We ran ωB97X-D3(BJ) on gaseous BMe2(OSiMe3) (name: dimethyl(trimethylsiloxy)borane) and found that its center–ligand internuclear distance R(B–C) is 1.587 angstrom, its B-O internuclear distance is 1.364 angstrom, its C–B–C valence angle is 121 deg, its smallest ∠(C–B–O) is 118 deg and its ∠(C–B–O)_max is 121 deg.
We ran ωB97M-V//r2SCAN+rVV10 on the reaction Sn* + 4 F* + 3 Sn(acac)2(g) → Sn vacancy + SnF(acac)3(g) + 3 SnF(acac)(g) at a top Sn atom (originally bonded to 6 F) on (001) SnF4 (1.65 nm² surface cell) (remark: r2SCAN+rVV10 missed its lab check on which materials etch) and found that its overall reaction energy per atom removed is 3.41 eV.
We ran rev-vdW-DF2 on star-C4 adsorbed on Al-terminated RuAl(100) (star-C4: three bare carbon atoms around a fourth) (remark: some starts fell apart, so it may be short-lived) and found that its nearest-neighbour C_ads–Al_surf distance is 1.87 angstrom, its nearest-neighbour C_ads–Ru_surf distance is 2.18 angstrom and its max. C-C bond length (adsorbate) is 1.50 angstrom.
We ran ωB97M-V//ωB97X-D3(BJ) on the gas-phase dissociation AlCl3(thf)⁺ → AlCl3 + THF⁺ (thf: tetrahydrofuran) (remark: not checked against measurements) and found that its ΔE of dissociation at 0 K is 0.89 eV.
We ran rev-vdW-DF2 on Se-substitutional B in freestanding ML 2H-MoSe2 (remark: a lower bound, as the guest's own compounds aren't counted; not checked against measurements) and found that its neutral defect formation energy under Mo-rich conditions, with μ_B referenced to α-B is 2.39 eV and its neutral defect formation energy under Se-rich conditions, with μ_B referenced to α-B is 3.32 eV.
We ran transition-state theory on HSE06-D3(BJ)//r2SCAN+rVV10 on the reaction Ge2H6(g) → GeH3* + GeH3* (dissociative adsorption; the two halves go to facing atoms of two dimer rows) at whichever two nearby dimer atoms give the lowest path (bare Si and bare Si) on clean Si(001)-2×1, strained by +1.5% in its plane (2.44 nm² cell) (remark: r2SCAN+rVV10 missed its lab check on barriers; a barrierless path may exist; a spin crossing wasn't calculated; the path was followed in a higher electronic state) and found that its log10 of the number of barrier crossings per second per free site from the gas at 1 Torr, 400 °C is 3.5, its log10 of the number of barrier crossings per second per free site from the gas at 1 Torr, 600 °C is 3.3, its log10 of the number of barrier crossings per second per free site from the gas at 1 Torr, 800 °C is 3.2, its log10 of the number of barrier crossings per second per free site from the gas at 1 Torr, 1000 °C is 3.1, its log k (base 10, s⁻¹) referenced to the adsorbed state, T = 400 °C is 9.8 and its log k (base 10, s⁻¹) referenced to the adsorbed state, T = 600 °C is 10.4.
We ran RPBE ΔSCF on r2SCAN+rVV10 geometries on a Si atom (in C7H18NSi, which has no bond to the surface; bonded to N and 3 C) of reacted trimethyl(pyrrolidino)silane (turned into C7H18NSi (with H from the slab, with no bond to the surface)) on TiN(111), with a full layer of O in the places of the next N, and H on one O in three (coverage 1.08 per nm²) (remark: not checked against measurements; an idealized termination; other products may be lower; the hole is probably overscreened in this small cell; a charge-transfer final state, so the main line may lie higher) and found that its core-level Si 2p3/2 binding-energy shift (relative to Si bonded to N and 3 C in gaseous SiMe3(NC4H8), after adding the adsorbate-free surface's work function) is 0.50 eV.
We ran r2SCAN-D4//ωB97X-D3(BJ) on the gas-phase abstraction Ru(dmbd)(CO)3 + CH3 → Ru(CH3C(CH2)C(CH2)CH2)(CO)3 + CH4 (dmbd: 2,3-dimethylbutadiene) (remark: the same calculation in ωB97M-V missed its lab check on transition metals' reaction enthalpies) and found that its molar reaction enthalpy ΔrH at T = 298 K is -52.4 kJ/mol.
We ran r2SCAN on NiAl [Pm-3m] (in uniaxial strain normal to (111), lateral lattice held) (remark: past the first instability in r2SCAN) and found that its Ni-Al bond length (most elongated bond of this type) under a tensile strain of 33% is 3.295 angstrom and its Ni-Al bond length (most elongated bond of this type) under a tensile strain of 36% is 3.369 angstrom.
When a Zr atom (in C7H12NZr; bonded to H, N and 5 C, and to O of the surface) of the adsorbed product of the step O-Zr(C5H5)(NMe2)2* → O-ZrH(C5H5)(NMe2)* + MeN=CH2 (earlier: ZrCp(NMe2)3 binds at O-H and loses NMe2 as HNMe2) on hydroxylated α-cristobalite SiO2(101) (single silanols, 4.9 OH/nm²) (adsorbate coverage of 0.61 per nm²) is calculated with HSE06 ΔSCF on r2SCAN+rVV10 geometries (remark: not checked against measurements; the product may have lower forms; less sure for a transition metal in a compound), the core-level Zr 3d5/2 binding-energy shift (relative to Zr bonded to 3 N and 5 C in gaseous ZrCp(NMe2)3) is 1.11 eV.
When the etch reaction NiCl2(s) + Htfac(g) → NiCl(tfac)(g) + HCl(g) (tfac = trifluoroacetylacetonate) of bulk NiCl2 [R-3m] is calculated with RPBE//r2SCAN+rVV10 (remark: only r2SCAN+rVV10 has a lab check's verdict), the overall reaction energy per atom removed is 0.94 eV.
When CH3CH2CH3/Mo3Si(110) (Si-terminated) is calculated with r2SCAN+rVV10//rev-vdW-DF2 (remark: the same calculation in rev-vdW-DF2 missed its lab check on binding energies), the adsorption free energy in the harmonic approximation at 200 °C and 10 Pa is 0.69 eV, the adsorption free energy in the harmonic approximation at 300 °C and 10 Pa is 0.91 eV and the adsorption free energy in the harmonic approximation at 400 °C and 10 Pa is 1.12 eV.
We ran r2SCAN+rVV10//rev-vdW-DF2 on an adsorbed layer of SiF on Si-terminated C54-TiSi2(111) (surface cell area 1.36 nm²) (remark: not checked against measurements; lies above a mixture of thinner and denser layers in rev-vdW-DF2) and found that its mean formation energy per adsorbate at 7.3 per nm², referenced to HF(g), SiH4(g) and H2(g) is -1.50 eV.
When the gas-phase dissociation AlMe2(OiPr)⁺ → AlMe(OiPr)⁺ + CH3 is calculated with ωB97M-V//ωB97X-D3(BJ) (remark: not checked against measurements), the ΔE of dissociation at 0 K is 0.81 eV.
When the aqueous reaction HF + Si(OH)3(OSi(OH)(OSi(OH)3)2) → Si(OH)4 + Si(OH)3(OSiF(OH)(OSi(OH)3)) (1 molar in pure water, molecules treated as undissociated, explicit solvent omitted) is calculated with DLPNO-CCSD(T)/CBS//B3LYP-D4 plus ωB97M-V/SMD solvation (remark: checked against only a few measurements; the continuum hydrates HF too weakly), the ΔrG(25 °C) is -19.2 kJ/mol.
When the reaction AlMe3 → AlMe2* + Me* (AlMe3 = trimethylaluminium) at a full inhibitor layer of acetic acid (bound by AcOH → C2H3O2* + ½ H2; 7.4 per nm²), less one molecule per cell, on bare (110) face of tungsten (1.48 nm² supercell) is calculated with optB88-vdW//r2SCAN+rVV10 (remark: not checked against measurements; from a constrained structure, not a true saddle; the inhibitors move aside, over an unknown barrier; the true top may be higher), the ETS − E(separated reactants) is 1.38 eV and the ETS − EIS, with the adsorbed state as initial state (IS) is 1.53 eV.
When the gas-phase ion-pair formation e⁻ + AsCl2(OEt) → AsCl2⁻ + OEt⁺ (rearranged) + e⁻ is calculated with PBE0-D3(BJ)//ωB97X-D3(BJ) (remark: not checked against measurements; a ground state's spin is unsure), the Eth (thermochemical, 0 K) is 7.74 eV.
When PdAl2 [Fm-3m] (Fuchs–Sondheimer p = 0, no grain-boundary scattering, averaged over orientations) is calculated with r2SCAN with spin–orbit coupling + a Boltzmann size-effect model (remark: not checked against measurements; its bulk resistivity comes from a calculation that missed its lab check), the resistivity of a 5 nm wide square wire at 295 K is 21.7 μΩ·cm, the resistivity of a 10 nm wide square wire at 295 K is 14.0 μΩ·cm, the resistivity of a 20 nm wide square wire at 295 K is 10.0 μΩ·cm and the resistivity of a 50 nm wide square wire at 295 K is 7.74 μΩ·cm.
We ran PBE0-D3(BJ)//ωB97X-D3(BJ) on the gas-phase dissociative electron attachment e⁻ + ZnMe(NHMe) → Zn(NHMe) + CH3⁻ (remark: not checked against measurements) and found that its Eth (thermochemical, 0 K) is 3.21 eV.
We ran LAK on r2SCAN geometries on SiGe (space group F-43m) doped with 8.7×10²⁰ cm⁻³ Al occupying 3.7% of the Si sublattice (neutral dopants arranged periodically in an ordered alloy, fixed undoped r2SCAN cell, without spin-orbit interaction) (remark: the same calculation in HSE06 missed its lab check) and found that its optical (conductivity) effective mass of holes is 0.350 m₀ and its unscreened plasma energy ħω_p is 1.85 eV.
We ran HSE06 at r2SCAN's lattice on a Ca-on-Hf substitution adjacent to a N-on-O substitution in monoclinic hafnium oxide [P21/c] (q = +1, 3-coordinate O site, point group C1) and found that its N–O bond length at the defect is 1.250 angstrom.
We ran ωB97M-V//ωB97X-D3(BJ) on the gas-phase dissociation InMe2(OCH2CF3) → InMe2 + OCH2CF3 (remark: not checked against measurements) and found that its energy required to break the bond at T = 0 K is 3.72 eV.
We ran HSE06 on r2SCAN geometries on an In atom (bonded to 6 O; 3.78 Å from the defect) at interstitial H (charge -1; as H on metal; nearest metals Zn at 1.6 Å, In at 2.0 Å, Zn at 2.8 Å, Zn at 3.5 Å and Zn at 3.6 Å) in amorphous In-Ga-Zn-O (In:Ga:Zn = 2:1:2) (remark: such values missed their lab check, which had only other elements; a learned potential made the glass; usually not the lowest form at this charge) and found that its ¹¹⁵In NQCC (C_Q) is -280 MHz.
When a substitutional Cl impurity in diamond (carbon) (charge +1, spin 1, about C2v symmetry, nucleus: Cl with 4 C at 1.69 to 2.03 Å, part of the defect, 2.03 Å from the atom with the most spin) is calculated with PBEsol on HSE06 geometries (remark: the sign means little, as η is near 1), the CQ(³⁵Cl) is 51.2 MHz.
When the reaction N-H* + WF6 → N-WF5* + HF at a full inhibitor layer of acetylacetone (enol) (bound by Hacac + NH2* → C5H7O2* + NH3; 3.4 per nm²), less one molecule per cell, on a-Si3N4 slab terminated by NH2 (4.3 nm⁻²) and NH (4.3 nm⁻²) (1.16 nm² supercell) is calculated with optB88-vdW//r2SCAN+rVV10 (remark: not checked against measurements; its edge-sharing tetrahedra may be unusually reactive; one patch of a glass that a learned potential made; the slab has a lower form), the reaction energy to the adsorbed products, relative to the separated reactants is 0.97 eV and the reaction energy between isolated reactants and isolated products is 1.22 eV.
We ran transition-state theory on HSE06-D3(BJ)//r2SCAN+rVV10 on the reaction O-H* + MoO2Cl2 → O-MoO2Cl* + HCl at a full inhibitor layer of acetic acid (bound by AcOH + OH* → C2H3O2* + H2O; 3.9 per nm²), less one molecule per cell, on amorphous Ta2O5 film surface with an areal OH density of 4.7/nm² (cell footprint 1.27 nm², gas pressure set to 10 Pa) (remark: not checked against measurements; from a constrained structure, not a true saddle; one patch of a glass that a learned potential made; other bonds change too; the slab has a lower form; with estimated vibrations) and found that its log10 of the rate constant of the reverse reaction in s⁻¹ at 400 °C is 8.4.
We ran B2GP-PLYP-D3(BJ)//ωB97X-D3(BJ) on the dissociation of an isolated SiHClBrI molecule into SiHClBr and I⁻ upon capture of a free electron (remark: not checked against measurements) and found that its Eth (thermochemical, 0 K) is 0.17 eV.
When a Si-on-Sn substitution in rutile tin dioxide is calculated with DD-RSH-CAM, the lower end of the stable charge-state range is 0.00 e.
When the vapor-phase conversion of Co(CO)3 into CoH(SiH3)(CO)3 via SiH4 oxidative addition is calculated with ωB97M-V//ωB97X-D3(BJ) (remark: this method missed its lab check on transition metals' reaction enthalpies; the bond is only partly broken in the product), the molar reaction enthalpy ΔrH at T = 298 K is -47.8 kJ/mol, the free enthalpy of reaction ΔrG at 100 °C and 1 bar is -1.3 kJ/mol, the free enthalpy of reaction ΔrG at 200 °C and 1 bar is 11.5 kJ/mol, the free enthalpy of reaction ΔrG at 300 °C and 1 bar is 24.2 kJ/mol and the free enthalpy of reaction ΔrG at 400 °C and 1 bar is 36.7 kJ/mol.
When CaAuIn2 [Cmcm] (r2SCAN structure, axes a < c < b) is calculated with PBEsol, the specific Sharvin conductance, (001) plane is 0.382 ×10¹⁵ S/m², the specific Sharvin conductance, (100) plane is 0.407 ×10¹⁵ S/m², the specific Sharvin conductance, (010) plane is 0.326 ×10¹⁵ S/m², the specific Sharvin conductance, (110) plane is 0.399 ×10¹⁵ S/m², the specific Sharvin conductance, (101) plane is 0.414 ×10¹⁵ S/m² and the specific Sharvin conductance, (011) plane is 0.381 ×10¹⁵ S/m².
When the gas-phase dissociative electron attachment e⁻ + Hf(OiPr)2 → Hf(OiPr) + OiPr⁻ is calculated with r2SCAN-D4//ωB97X-D3(BJ) (remark: not checked against measurements), the Eth (thermochemical, 0 K) is 3.26 eV.
We ran PBE0-D3(BJ) on gaseous Sc(EtCp)3 and found that its d_min(Sc-C), central atom to ligand is 2.494 angstrom, its longest center-to-ligand Sc-C distance is 2.660 angstrom, its intrinsic atomic orbital partial charge on the central scandium is 1.32 e and its QTAIM charge on the central Sc is 1.82 e.